We ran HISS on hydrogen at an interstitial site in 3C-SiC (No. 216) (total magnetization (μB): 1 for q = 0, 0 for q = -1, metastable minimum for q = 0) (remark: one charge is never the lowest (negative U); this method missed its lab check) and found that its acceptor level (0/−) above E$_{v}$ is 1.30 eV and its acceptor level (0/−) below E$_{c}$ is 1.45 eV. When a defect pair of a vacancy on the oxygen sublattice and tungsten at the hafnium position in monoclinic HfO$_{2}$ (3-fold Hf-coordinated O site, mean distance 2.08 Å, total magnetic moment 2 μB for q = 0 and 3 μB for q = -1, metastable configuration for q = 0) is calculated with HISS (remark: this method missed its lab check), the acceptor level (0/−) above E$_{v}$ is 4.97 eV and the acceptor level (0/−) below E$_{c}$ is 1.61 eV. When silver at the hafnium position in ZrHfO$_{4}$ (No. 7) (net spin moment: 0 μB for charge -1, 1 μB for charge -2) is calculated with HISS (remark: this method missed its lab check), the double acceptor level (−/2−) above E$_{v}$ is 2.10 eV and the double acceptor level (−/2−) below E$_{c}$ is 4.39 eV. We ran r2SCAN with HSE06 band edges on B on S's site in Zn4SeS3 (P-43m) (an ordered alloy) (remark: the host's gap may be too narrow) and found that its acceptor level (0/−) above E$_{v}$ is 1.34 eV, its acceptor level (0/−) below E$_{c}$ is 1.70 eV, its double acceptor level (−/2−) above E$_{v}$ is 2.43 eV and its double acceptor level (−/2−) below E$_{c}$ is 0.61 eV. When interstitial Mo in Al7BN8 (Cm) (an ordered alloy) is calculated with r2SCAN with HSE06 band edges (remark: a lower state may be missing; less sure for a partly filled d or f shell; an unsure finite-size correction; the host's gap may be too narrow), the transition level (5+/3+) above E$_{v}$ is 1.10 eV, the transition level (5+/3+) below E$_{c}$ is 3.98 eV, the triple donor level (3+/2+) above E$_{v}$ is 1.28 eV and the triple donor level (3+/2+) below E$_{c}$ is 3.80 eV. We ran r2SCAN with HSE06 band edges on tantalum at an interstitial site in cubic Sc$_{2}$O$_{3}$ (No. 206) (remark: a lower state may be missing; spin-orbit coupling matters here, and is left out; less sure for a partly filled d or f shell; an unsure finite-size correction; the host's gap may be too narrow) and found that its transition level (5+/4+) above E$_{v}$ is 2.54 eV and its transition level (5+/4+) below E$_{c}$ is 3.16 eV. When beryllium at the aluminum position in Al$_{2}$SbAs (No. 115) (ordered alloy) is calculated with r2SCAN+rVV10 with HSE06 band edges (remark: spin-orbit coupling matters here, and is left out; may be too deep; only probably shallow; this method missed its lab check), the acceptor level (0/−) above E$_{v}$ is 0.11 eV and the acceptor level (0/−) below E$_{c}$ is 1.22 eV. We ran DD-r2SCAN on cobalt at the indium position in c-In$_{2}$O$_{3}$ (at the In site with 6 O neighbors (average distance 2.18 Å), spin moment 4 μB in the 0 charge state and 3 μB in the -1 charge state) and found that its acceptor level (0/−) above E$_{v}$ is 2.46 eV and its acceptor level (0/−) below E$_{c}$ is 1.06 eV.